Simulation summary

Q: What does DFT (r2SCAN) give for Ho<sub>3</sub>Cu<sub>2</sub>Ga<sub>3</sub> (space group No. 63) (remark: 4f moments left out)?
A: The magnetization M is 0.00 Bohr magnetons per atom.

Q: What does DFT (r2SCAN) give for Zn<sub>35</sub>MoO<sub>36</sub> (space group No. 156) (remark: the magnetic order is undecided)?
A: The magnetization M is 0.03 Bohr magnetons per atom.

Q: What does DFT (r2SCAN) give for TcCo<sub>5</sub>Al<sub>4</sub> (space group No. 123) (remark: the magnetic order is undecided)?
A: The magnetization M is 0.43 Bohr magnetons per atom.

Task: estimate the DFT (r2SCAN) result for WMo (space group No. 227).
Answer: magnetization M 0.00 Bohr magnetons per atom

Task: estimate the DFT (r2SCAN) result for rhombohedral antimony.
Answer: magnetization M 0.00 Bohr magnetons per atom

Q: What does DFT (r2SCAN) give for lacunar spinel GaTa<sub>4</sub>Se<sub>8</sub>?
A: The magnetization M is 0.00 Bohr magnetons per atom.

Task: estimate the r2SCAN+U result for CoPt<sub>3</sub>O<sub>6</sub> (space group No. 65).
Answer: magnetization M 0.00 Bohr magnetons per atom

Q: What does r2SCANh give for BaTbAgTe<sub>3</sub> (space group No. 63) (remark: 4f moments left out)?
A: The magnetization M is 0.00 Bohr magnetons per atom.

Task: estimate the DFT (r2SCAN) result for KRu<sub>2</sub>P<sub>2</sub> (space group No. 139).
Answer: magnetization M 0.00 Bohr magnetons per atom

Task: estimate the r2SCAN+rVV10 result for CaFe2O4-type BaLa<sub>2</sub>O<sub>4</sub>.
Answer: magnetization M 0.00 Bohr magnetons per atom

Q: What does optB86b-vdW give for Sr<sub>2</sub>Pt (space group No. 166)?
A: The magnetization M is 0.00 Bohr magnetons per atom.

Q: What does r2SCAN0 give for Hf<sub>7</sub>WO<sub>16</sub> (space group No. 1) (remark: the magnetic order is undecided)?
A: The magnetization M is 0.08 Bohr magnetons per atom.

Task: estimate the r2SCAN+rVV10 result for BaCu<sub>2</sub>Zn<sub>3</sub> (space group No. 63).
Answer: magnetization M 0.00 Bohr magnetons per atom

Q: What does r2SCAN+rVV10 give for Ga<sub>4</sub>SbP<sub>3</sub> (space group No. 38)?
A: The magnetization M is 0.00 Bohr magnetons per atom.

Q: What does r2SCAN+rVV10 give for Sr<sub>3</sub>Ga<sub>2</sub> (space group No. 12)?
A: The magnetization M is 0.00 Bohr magnetons per atom.

Task: estimate the DFT (PBEsol) result for NiAs-type titanium(II) sulfide.
Answer: magnetization M 0.00 Bohr magnetons per atom

Q: What does hybrid DFT (HSE06) give for KSrBiHfO6 (space group F-43m)?
A: The magnetization M is 0.00 Bohr magnetons per atom.

Task: estimate the DFT (r2SCAN) result for Pd<sub>8</sub>Ga<sub>2</sub>Te (space group No. 12).
Answer: magnetization M 0.00 Bohr magnetons per atom

Task: estimate the DFT (PBEsol) result for Ta<sub>4</sub>GaC<sub>2</sub> (space group No. 63).
Answer: magnetization M 0.00 Bohr magnetons per atom

Task: estimate the r2SCAN+rVV10 result for SrInAlSe<sub>4</sub> (space group No. 125).
Answer: magnetization M 0.00 Bohr magnetons per atom

Task: estimate the DFT (PBEsol) result for Hf<sub>15</sub>Ge<sub>16</sub>Sb (space group No. 8).
Answer: magnetization M 0.00 Bohr magnetons per atom

Q: What does DFT (r2SCAN) give for Th<sub>3</sub>Cu<sub>4</sub>P<sub>4</sub>O<sub>2</sub> (space group No. 139)?
A: The magnetization M is 0.00 Bohr magnetons per atom.

Q: What does DFT (r2SCAN) give for Ti<sub>2</sub>AlGe<sub>3</sub> (space group No. 38)?
A: The magnetization M is 0.00 Bohr magnetons per atom.

Q: What does r2SCAN+U give for Sc2MoO6 (space group P321)?
A: The magnetization M is 0.00 Bohr magnetons per atom.

Q: What does r2SCAN+U+rVV10 give for CrTiBr<sub>6</sub> (space group No. 163)?
A: The magnetization M is 0.00 Bohr magnetons per atom.

Q: What does r2SCAN+rVV10 give for strontium indium sulfide (space group No. 62)?
A: The magnetization M is 0.00 Bohr magnetons per atom.

Task: estimate the r2SCAN+rVV10 result for YCoO3 (space group Pnma).
Answer: magnetization M 0.00 Bohr magnetons per atom

Q: What does DFT (r2SCAN) give for LaAuZnAs2 (space group P3m1)?
A: The magnetization M is 0.00 Bohr magnetons per atom.

Q: What does r2SCAN+rVV10 give for MnPt7 (space group Fm-3m)?
A: The magnetization M is 0.00 Bohr magnetons per atom.

Task: estimate the DFT (r2SCAN) result for Li32Ta31VO64 (space group P-6m2).
Answer: magnetization M 0.00 Bohr magnetons per atom

Q: What does DFT (r2SCAN) give for LaV47N24 (space group Cm)?
A: The magnetization M is 0.00 Bohr magnetons per atom.

Q: What does DFT (r2SCAN) give for InNb<sub>6</sub>Te<sub>8</sub> (space group No. 147)?
A: The magnetization M is 0.00 Bohr magnetons per atom.